1. tetragonal GeCSi6O16 (P-4): DFT-PBEsol enthalpy of mixing ΔH_mix from the P-4 end members GeSi3O8 and CSi3O8 0.623 meV/atom